r²SCAN predicts that LaYBi (I4/mmm) has a lattice constant a of 4.543 Å and a lattice constant c of 18.04 Å.
r²SCAN predicts that Cr at the Ag position in stannite Ag2ZnSnS4 (dopant: Cr, 25%) has a lattice constant a of 5.497 Å, a lattice constant c of 12.05 Å, a mean distance from the doped site to its 4 nearest neighbours of 2.442 Å and a change in volume per atom of -0.741 %.
r²SCAN predicts that Sb at the Sn position (6-fold site) in Sn6 V6 Y1 (P6/mmm, hexagonal) (1 out of 18) has a lattice constant a of 5.480 Å, a lattice constant c of 9.196 Å, a mean distance from the doped site to its 6 nearest neighbours of 2.770 Å and a change in volume per atom of -0.118 %.
HSE06 gives Au1 Bi2 K5 (R-3m, rhombohedral) a lattice constant a of 6.064 Å and a lattice constant c of 29.52 Å.
r²SCAN gives Au7 In2 Mn1 Sb2 (I4/mmm, tetragonal) (remark: not the ground state) a lattice constant a of 4.015 Å and a lattice constant c of 33.14 Å.
r²SCAN gives MgInF5 (C2/c) a lattice constant a of 8.658 Å, a lattice constant b of 6.376 Å and a lattice constant c of 7.271 Å.
r²SCAN predicts that Zn at the Cu position in Ag2 Co1 Cu1 (Pmm2, orthorhombic) (1 out of 8) (remark: doubtful: the cells may be in different spin or electronic states, so their differences needn't come from the stated change) has a lattice constant a of 2.744 Å, a lattice constant b of 4.511 Å, a lattice constant c of 4.769 Å, a mean distance from the doped site to its 12 nearest neighbours of 2.778 Å and a change in volume per atom of 1.345 %.
r²SCAN predicts that Sr substituting for Ba in Ba2Nb2O7 (C2/m) (1 in 6) has a lattice constant a of 7.914 Å, a lattice constant b of 10.40 Å, a lattice constant c of 5.449 Å, a mean distance from the doped site to its 6 nearest neighbours of 2.523 Å and a change in volume per atom of -2.126 %.
In experiments on Pt3Ag (Pm-3m), a = 3.89 Å (L1_2). r²SCAN predicts that L12 Pt3Ag (Pm-3m, cubic) has a lattice constant a of 3.967 Å, a density of 18.43 g/cm³, a mean distance to the nearest neighbour of 2.805 Å and a shortest distance between two atoms of 2.805 Å.
r²SCAN gives Hf3NiGe2 (Pnma) a lattice constant a of 10.63 Å, a lattice constant b of 3.860 Å, a lattice constant c of 10.31 Å, a density of 11.60 g/cm³, a mean distance to the nearest neighbour of 2.512 Å and a shortest distance between two atoms of 2.354 Å.
r²SCAN gives As at the Ge position in Ge1 Si5 (Pm, monoclinic) (1 out of 8) a lattice constant a of 3.862 Å, a lattice constant b of 6.354 Å, a lattice constant c of 10.21 Å, a mean distance from the doped site to its 4 nearest neighbours of 2.442 Å and a change in volume per atom of -0.087 %.
r²SCAN gives Ag4 Al8 Y1 (C2/m, monoclinic) a lattice constant a of 10.60 Å, a lattice constant b of 9.088 Å and a lattice constant c of 5.454 Å.